TiW3 (space group R-3m, rhombohedral) by WC → density of states N(E) averaged over approximately EF ± 0.2 eV 0.886 states/eV per atom, average Fermi velocity 4.715 10⁵ m/s
SnSi4C2Ge3 (space group Cm, monoclinic), neutral Ge-on-C antisite (Ge_{C}), 30-atom supercell, referenced to the pure elements by DFT-r2SCAN → ΔEf -0.42 eV
hexagonal Ti3Sn, Au replacing Sn (Au_{Sn}), 1 in every 6 substituted by DFT-r2SCAN → substitutional energy 0.37 eV
SrAs (space group Immm), (100) surface, 13.7 Å film by DFT-HSE06 → calculated minimum direct band gap 0.902 eV
Ba4Zn3Ge (space group Pmm2, orthorhombic), neutral Zn-on-Ge antisite (Zn_{Ge}), 32-atom supercell, referenced to the pure elements by DFT-PBEsol → ΔEf 0.74 eV
CsNa2H2F (space group Immm, orthorhombic), neutral F vacancy (V_{F}), 30-site supercell by DFT (LDA) → calculated energy gap between occupied and unoccupied states 0.231 eV
Rh3Pt5 (space group I4/mmm, tetragonal), Zn replacing Pt (Zn_{Pt}) (next to 8 Pt and 4 Rh), doped with 5% zinc by GAM → density of states N(E) averaged over approximately EF ± 0.4 eV 1.604 states/eV per atom
Pd5Au2Cu (space group Pbam, orthorhombic), Ni replacing Pd (Ni_{Pd}) (site 3 of 3), 1 in every 20 substituted by DFT-PBEsol → density of states N(E) averaged over approximately EF ± 0.4 eV 1.121 states/eV per atom, spin polarization around the Fermi energy -6.31 %, largest single-site spin moment (m_max) 0.591 Bohr magnetons
TaIrO4 (space group C2/m, monoclinic), (001) face, 12.7 Å slab by HISS+SOC → calculated bandgap energy 2.85 eV
1T-VSe2 (space group P-3m1) by r2SCAN+D3(BJ) → density of states N(E) averaged over approximately EF ± 0.4 eV 0.587 states/eV per atom, spin polarization around the Fermi energy 79.44 %, largest single-site spin moment (m_max) 1.371 Bohr magnetons
Hf5C3Sn2 (space group P-1, triclinic), neutral C vacancy (V_{C}) (site 1 of 2), 30-atom supercell, referenced to the pure elements by DFT-HSE06 (remark: doubtful: it includes the strain energy of another functional's geometry) → ΔEf 3.43 eV
Rh2CuGe (space group Fm-3m, cubic), Ir replacing Rh (Ir_{Rh}), 1 in every 16 substituted by DFT-r2SCAN → cell length a 5.935 Å, mean dopant-site bond length (CN = 8) 2.576 Å, ΔV_atom/V_atom 0.140 %
SiO2 (space group Ibam, orthorhombic), Fe replacing Si (Fe_{Si}) (site 2 of 2), 1 in every 12 substituted by DFT-HSE06 → cell length a 5.077 Å, b lattice parameter 11.01 Å, unit-cell edge length c 8.964 Å, mean dopant-site bond length (CN = 4) 1.759 Å, ΔV_atom/V_atom 2.321 %
WAgCu, slab cut parallel to the (100) plane, ~11 Å thick by BEEF-vdW → density of states N(E) averaged over approximately EF ± 0.2 eV 0.628 states/eV per atom
rhombohedral As, isolated sheet, layer count 1 by GAM → CBM depth below vacuum 3.57 eV
Y3Zn9Al2 (space group C2/m, monoclinic), neutral Y vacancy (V_{Y}) (17-fold site), 28-atom supercell, referenced to the pure elements by WC (remark: doubtful: it includes the strain energy of another functional's geometry) → ΔEf 4.10 eV
MoCr4 (space group I4/m, tetragonal) by r2SCAN+rVV10 → heat of formation 0.26 eV per atom
B19 MoRh, (100) face, 11.0 Å slab by DFT-r2SCAN → WF 4.66 eV
TiNb4C4 (space group I4/m, tetragonal), Si replacing C (Si_{C}), 1 in every 16 substituted by DFT-r2SCAN → density of states N(E) averaged over approximately EF ± 0.4 eV 0.412 states/eV per atom
antiperovskite Sr3NSb (space group Pm-3m) by DFT-r2SCAN → VRH shear modulus G 41.50 GPa, Young's modulus (Voigt–Reuss–Hill average) 97.60 GPa, c11 109.2 GPa, c12 20.68 GPa, c44 39.77 GPa, ν (Hill average) 0.176
Ba2CuBiO6 (space group I4/mmm, tetragonal), neutral Bi vacancy (V_{Bi}), 40-site supercell by DFT-r2SCAN → avg. 1NN radial relaxation around the defect (+ outward, − inward) 0.240 Å, largest displacement of a host atom 0.515 Å
CsH2PO4 (space group Fdd2, orthorhombic) by TPSS → calculated bandgap energy 5.74 eV
Ti6Bi2N (space group P-3m1), (0001) surface, 19.2 Å film by DFT-r2SCAN → density of states N(E) averaged over approximately EF ± 0.2 eV 1.089 states/eV per atom
TiSn2S2Se4 (space group P-3m1), P substituting for Se (next to 3 Ti), 1 in 16 by B3LYP (remark: doubtful) → calculated largest energy gap near the Fermi level 0.309 eV, calculated energy gap between occupied and unoccupied states 0.000 eV, net spin magnetisation per cell 0.000 Bohr magnetons, largest single-site spin moment (m_max) 0.000 Bohr magnetons
Mn2FeCoC4 (space group C2, monoclinic) by DFT-HSE06 → magnetic moment 0.67 μB/atom
Hg6AsP3Cl4 (space group P1, triclinic) by HSE06+D3 → atomic volume 28.2 Å^3/atom
Ti2Ru3Ga (space group P-3m1, trigonal), (10-10) face, 3.7 Å slab by MS-B86bl (remark: doubtful) → density of states N(E) averaged over approximately EF ± 0.2 eV 1.099 states/eV per atom
Mg7AuC12 (space group Cm), far pair by DFT-HSE06 (remark: doubtful: it includes the strain energy of another functional's geometry) → binding energy Eb of the defect pair (negative for attraction) -1.014 eV
BaPd2Ag4 (space group I4/mmm, tetragonal) by DFT-HSE06 → calculated bandgap energy 0.00 eV
ZnP2O4H4 (space group Pmma, orthorhombic), neutral Zn vacancy (V_{Zn}), 44-site supercell by rVV10 → net spin magnetisation per cell 2 Bohr magnetons, largest single-site spin moment (m_max) 0.239 Bohr magnetons
NbW2Mo2S10 (space group Cm, monoclinic), isolated sheet, layer count 1 by HSE06+D3(BJ) → WF 6.09 eV
Sr3Ga2As4 (space group C2/m, monoclinic) by DFT-HSE06 (remark: doubtful) → calculated bandgap energy 0.29 eV